Within DFT-HSE06, V_O close to the interface of SiO2 with unstrained Si0.25Ge0.75(001) (0.3 Å deep in the a-SiO2 layer measured from interface 1, bonded to 2 Si) (remark: one site in one model; shallow levels aren't counted) is found to have a stable charge state q for EF anywhere in the Si0.25Ge0.75 band gap of 0.00 e.